Calculated properties

Q: What does PBEsol ΔSCF on r2SCAN+rVV10 geometries give for a surface Ru atom (bonded to H and 9 Ru; level with the adsorbate-free surface's top heavy atom; one of 2 alike) beside the adsorbed product of the step NH2* → NH* + H* (earlier: NH2 is adsorbed alone) on pristine Ru(0001) (0.99 nm⁻² coverage) (remark: the product may have lower forms)?
A: The binding energy of the Ru 3d5/2 photoemission line (zero at the Fermi level, calibrated using one measured line) is 279.72 eV and the Ru 3d5/2 core-level shift with respect to the substrate line is -0.27 eV.